the gas-phase reaction Al(CH2CHCH2)(C2H5)2 → Al(C2H5)2 + CH2CHCH2; r²SCAN+rVV10//PBE0-D3(BJ) (remark: not checked against measurements); reaction enthalpy at 298 K: 271.4 kJ/mol
boron nitride in F-43m, H_i center, charge 0, spin 1/2, about C3v symmetry, nucleus: N with 1 H at 1.05 Å and 3 B at 1.52 Å, 2.36 Å from the atom with the most spin; r²SCAN on HSE06 geometries (remark: in a test radical the isotropic part was over 25% off the all-electron value); isotropic ¹⁴N hyperfine coupling a: 59.4 MHz; axial ¹⁴N hyperfine coupling b (A∥ = a + 2b): 10.5 MHz
anatase TiO2 supercell of 8 formula units with 4 Al and 4 Ta substituting for Ti, lowest-energy config. found, stress σ = 0; GGA-PBEsol (remark: the same calculation in r2SCAN+rVV10 missed its lab check; these methods wrongly put other TiO2 phases below rutile); energy relative to the rutile phase: 0.4 meV per formula unit
*CNH → *CN + *H over Mo(111); r²SCAN+rVV10//rev-vdW-DF2 (remark: not checked against measurements); reaction energy (each species adsorbed separately): -0.74 eV
single Co atom adsorbed on monolayer MoTe2; HSE06//r²SCAN+rVV10 (remark: the same calculation in r2SCAN+rVV10 missed its lab check on barriers; the adatom is metastable, as it's lower once it enters or rearranges the surface; assumes that the spin changes freely along the path); hopping diffusion barrier in the easiest direction: 0.102 eV
bare W(110), ordered monolayer of the carboxylic acid C19H38O2 (R-COOH → RCOO* + ½ H2, R = octadecyl), 4.04 molecules per nm², 2 per cell; optB88-vdW on rev-vdW-DF2 geometries (remark: not checked against measurements; noisy by about 0.05 eV); work function of the uncoated surface: 5.06 eV
gaseous SiCl(NH3)⁻, triplet, in loosely held pieces, anion of: amminechlorosilicon; ωB97M-V//ωB97X-D3(BJ) (remark: the singlet is spin-contaminated, so the true gap is probably about twice this); electronic energy of the singlet relative to the triplet: 0.28 eV
isolated neutral I–Ta atom pair, pair energy minus the sum of the isolated-atom energies, lowest state found; scalar-relativistic MP2 (remark: not checked against measurements; lacks spin-orbit coupling, which matters here); interaction energy (1.1 Å apart): 196.2 eV; interaction energy (1.2 Å apart): 129.6 eV; interaction energy (1.3 Å apart): 86.88 eV; interaction energy (1.4 Å apart): 58.71 eV; interaction energy (1.5 Å apart): 38.47 eV; interaction energy (1.6 Å apart): 24.50 eV